Computed values

Pb6SiS8 (F-43m)
functional: HSE06
formation energy per atom: -0.48 eV/atom

WCu5 (P-62m)
functional: PBEsol
formation energy per atom: 0.26 eV/atom

ordered AgAlS0.5Te1.5 (Pc), ordered P1 structure with 42% unlike-atom pairs
functional: PBEsol
formation energy per atom: -0.38 eV/atom

Ta6PdPt (Pm-3)
functional: r2SCAN
formation energy per atom: -0.31 eV/atom

CuAg3Au3In5 (P3m1)
functional: r2SCAN
formation energy per atom: -0.03 eV/atom

Mg2SOCl2 (C2)
functional: LDA
formation energy per atom: -1.78 eV/atom

MnF3 (Pm-3m), moments aligned ferromagnetically
functional: RPA@r2SCAN
remark: doubtful: it includes the strain energy of another functional's geometry
formation energy per atom: -2.62 eV/atom
measured: MnF3 (C2/c): formation enthalpy = -2.83 eV/atom (298.15 K)

Cu4AgAl (C2/m)
functional: r2SCAN
formation energy per atom: -0.05 eV/atom

MgBi2Te4 (R-3m)
functional: rev-vdW-DF2
formation energy per atom: -0.41 eV/atom

Sc6Ru3Ir2 (Immm)
functional: HSE06
formation energy per atom: -0.83 eV/atom

C22Br14 (C2/m)
functional: rVV10
formation energy per atom: 0.12 eV/atom

Ru3GaC (Pm-3m)
functional: SOGGA
formation energy per atom: 0.04 eV/atom

Ni2Nb2Si3Ge (P4mm)
functional: r2SCAN
formation energy per atom: -0.17 eV/atom

LiZr4In (Cmmm)
functional: LDA
remark: doubtful: it includes the strain energy of another functional's geometry
formation energy per atom: -0.11 eV/atom

SrAuBi (R3m)
functional: r2SCAN+SOC
remark: doubtful: it includes the strain energy of another functional's geometry
formation energy per atom: -0.78 eV/atom

Zn2HgS2Te (Imm2)
functional: PBEsol
formation energy per atom: -0.47 eV/atom

ordered Mg0.5Cd0.5CoO2 (Cmmm)
functional: HSE06
remark: doubtful: it includes the strain energy of another functional's geometry
formation energy per atom: -1.69 eV/atom

AgMnSe2 (R3m)
functional: LDA
remark: doubtful: it relaxed to a cell whose proportions differ from the given one's by over 8%
formation energy per atom: -0.15 eV/atom

Hf2RuPt (Pmmm)
functional: r2SCAN
formation energy per atom: -0.90 eV/atom

ordered Sn0.5Ge0.5Se0.5Te0.5 (R3m)
functional: r2SCAN+rVV10
formation energy per atom: -0.21 eV/atom

Sr2Zn2SiGe (P-6m2)
functional: PET-OMat-S (machine-learned potential)
formation energy per atom: -0.48 eV/atom

AgInSn (F-43m)
functional: PET-OMat-S (machine-learned potential)
formation energy per atom: 0.00 eV/atom

Ta3In2S6 (R32)
functional: HSE06
remark: doubtful: it relaxed to a cell whose proportions differ from the given one's by over 8%
formation energy per atom: -1.06 eV/atom

Ni3AgCu2Au2 (R3m)
functional: r2SCAN+rVV10
remark: doubtful: it includes the strain energy of another functional's geometry
formation energy per atom: 0.14 eV/atom

ordered TiSSe0.5Te0.5 (Pm)
functional: rVV10
formation energy per atom: -1.02 eV/atom

SrNiGe3 (I4mm)
functional: PET-OMat-S (machine-learned potential)
formation energy per atom: -0.46 eV/atom

rock-salt HgSe (Fm-3m)
functional: HSE06
remark: doubtful: it includes the strain energy of another functional's geometry
formation energy per atom: -0.09 eV/atom
measured: HgSe (F-43m): formation enthalpy = -43.3 kJ/mol

V6MoMn (Cmmm)
functional: RPA@r2SCAN
formation energy per atom: -0.10 eV/atom

BiAs7Te12 (Pm)
functional: r2SCAN+D3(BJ)
formation energy per atom: 0.02 eV/atom

BAlPSb (I2_12_12_1)
functional: HSE06
remark: doubtful: it includes the strain energy of another functional's geometry
formation energy per atom: -0.02 eV/atom

Ir2Ta (Pnma)
functional: SevenNet-0 (machine-learned potential)
formation energy per atom: -0.68 eV/atom

TaCoPtAl (F-43m)
functional: RPA@PBEsol
remark: doubtful: it includes the strain energy of another functional's geometry
formation energy per atom: -0.47 eV/atom